Q: What does vdW-DF2 give for an atomically thin sheet of TiNiSnS₃ (titanium nickel tin sulfide) (space group P2₁/m, #11) (thickness of 3 layers)?
A: The work function Φ is 4.17 eV.

Q: What does HSE06+D3(BJ) give for Cd replacing Ga (site 1 of 4) in In₄Ga₄SSe₇ (space group Cm, #8) (1 out of 8)?
A: The substitution energy is 1.11 eV.

Q: What does mBEEF give for neutral antisite Au on the Cu sublattice in intermetallic LaAuCu₄ (space group F4̄3m, #216) (relative to the pure elements, supercell of 24 atoms) (remark: doubtful: it includes the strain energy of another functional's geometry)?
A: The defect formation energy is -0.66 eV.

Q: What does rev-vdW-DF2 give for a slab cut parallel to the (110) plane of intermetallic MgY₂Ag (~10 Å thick)?
A: The work function Φ is 3.71 eV.

Q: What does hybrid DFT (HSE06) give for a neutral Se-on-Ag antisite (site 2 of 2) in K2Ag2TiSe4 (space group C222) (36-atom cell)?
A: The theoretical maximum gap around the Fermi energy is 1.712 eV, the theoretical E_LUMO − E_HOMO is 0.464 eV, the total magnetic moment per cell is 1 μB and the maximum site-projected spin moment is 0.213 μB.

Task: estimate the DFT (PBEsol) result for the (110) surface of NbNiAl2 (space group P4/mmm) (4.0 Å film).
Answer: E_surf 1.95 J/m²

Q: What does DFT (PBEsol) give for a neutral missing Sr atom in SrSnS₂F (space group P4/nmm, #129) (relative to the pure elements, supercell of 40 atoms) (remark: doubtful)?
A: The defect formation energy is 7.93 eV.

Task: estimate the vdW-DF-C09 result for a neutral Ta vacancy in ZrTi2TaGe2 (space group P4mm) (24-atom cell, from the pure elements) (remark: doubtful: it includes the strain energy of another functional's geometry).
Answer: defect formation energy 2.92 eV

Q: What does DFT (PBEsol) give for Hf replacing Nb in intermetallic Ta₂NbMo₅ (space group I4/mmm, #139) (1 out of 4)?
A: The electronic density of states near the Fermi level (within about 0.4 eV) is 0.600 states/eV per atom.

Task: estimate the MACE-MPA-0 (machine-learned potential) result for AlGaNb₂O₈ (aluminum gallium niobium oxide) (space group P1̄, #2).
Answer: mean atomic volume 10.8 Å^3/atom

Q: What does DFT (r2SCAN) give for Ga2AlB2P5 (space group Cm)?
A: The average electron effective mass is 0.35 m_0.

Task: estimate the DFT (PBEsol) result for As substituting for Cu in Cu2ZnSnS4 (space group I-42m) (1 in 10).
Answer: substitution energy 2.68 eV

Task: estimate the DFT (PBEsol) result for Hf₃TiBi₂P₂ (hafnium titanium bismuth phosphide) (space group P3m1, #156).
Answer: electronic density of states near the Fermi level (within about 0.4 eV) 0.365 states/eV per atom, arithmetic mean of the Voigt and Reuss shear moduli 67.48 GPa, VRH Young's modulus 170.4 GPa, c11 179.3 GPa, c12 78.96 GPa and c13 92.60 GPa

Task: estimate the DFT (r2SCAN) result for a neutral missing Be atom in BeCu₂Cl₄ (beryllium copper chloride) (space group I4̄2m, #121) (supercell size: 35 atoms).
Answer: total magnetic moment per cell 2 μB and maximum site-projected spin moment 0.184 μB

Q: What does DFT (r2SCAN) give for the (001) facet of intermetallic Ti₂Rh (space group I4/mmm, #139) (t_film = 9.7 Å)?
A: The electronic density of states near the Fermi level (within about 0.2 eV) is 1.393 states/eV per atom.

Task: estimate the hybrid DFT (HSE06) result for P substituting for Sb (next to 4 In) in In3Ga3As4Sb2 (space group Pmm2) (1 in 4).
Answer: theoretical maximum gap around the Fermi energy 0.454 eV and theoretical E_LUMO − E_HOMO 0.454 eV

Q: What does DFT (r2SCAN) give for the (101) facet of intermetallic Nb₅IrRh₄ (space group P4/mmm, #123) (t_film = 8.4 Å)?
A: The E_surf is 2.68 J/m².

Q: What does DFT (r2SCAN) give for Zn substituting for Ga in CuCd2GaS4 (space group Cm) (1 in 4)?
A: The substitution energy is 0.04 eV.

Task: estimate the DFT (r2SCAN) result for Cu₃AsS₄ (space group Fmm2, #42).
Answer: unit-cell parameter a 7.433 Å, b lattice parameter 7.437 Å, unit cell dimension c 10.47 Å, crystal density 4.517 g/cm3, avg. NN distance r_NN 2.265 Å and average bond length from Cu to its 4 closest atoms 2.280 Å
Experimentally, Cu3AsS4 (enargite, Pmn21) has a density of 4.45 g/cm³ (specific gravity).

Task: estimate the DFT (PBEsol) result for a (110) film of PbSbO2I (about 11 Å thick (on the ordered crystal's own axes)).
Answer: unit-cell parameter a 7.833 Å, b lattice parameter 8.520 Å, avg. NN distance r_NN 2.288 Å and vertical height h between the lowest and highest atoms 10.86 Å

Task: estimate the DFT (r2SCAN) result for a neutral missing Tl atom in Fr₂TlTaO₄ (francium thallium tantalum oxide) (space group Imm2, #44) (supercell size: 32 atoms).
Answer: theoretical maximum gap around the Fermi energy 2.840 eV and theoretical E_LUMO − E_HOMO 0.809 eV

Task: estimate the DFT (r2SCAN) result for neutral antisite La on the Ir sublattice in intermetallic SrLaIr (space group P3m1, #156) (supercell size: 27 atoms).
Answer: average nearest-neighbor outward relaxation at the defect site 0.529 Å and max. displacement of host atoms 1.191 Å

Task: estimate the DFT (r2SCAN) result for the (010) surface of Ca3Mg2In3 (space group Immm) (12.3 Å film).
Answer: avg. NN distance r_NN 3.125 Å, height difference between the highest and lowest nuclei in the film 10.50 Å and minimum nearest-neighbour distance 2.932 Å

Task: estimate the PET-OMat-S (machine-learned potential) result for GaAl₃AsPSb₂ (space group Cm, #8).
Answer: arithmetic mean of the Voigt and Reuss shear moduli 32.85 GPa, VRH Young's modulus 82.58 GPa, max. Γ phonon freq. (computed cell) 401.5 cm⁻¹, mixing energy relative to GaAl₃As₂Sb₂ and GaAl₃P₂Sb₂ in the Cm structure -2.816 meV atom⁻¹, Poisson's ratio (Voigt–Reuss–Hill average) 0.257 and estimated Vickers hardness (empirical correlation) 4.961 GPa